First-principles data

GaIn<sub>3</sub>P<sub>4</sub>(010) in Cm, No. 8 (10.2 Å slab) was studied in r2SCAN, where its ionization energy equals 5.4 eV.
An ultrathin sheet of Mo<sub>2</sub>S<sub>3</sub>Te in P2<sub>1</sub>/m, No. 11 (number of layers: 1) was studied in LDA (remark: doubtful), where its ionization energy equals 5.1 eV.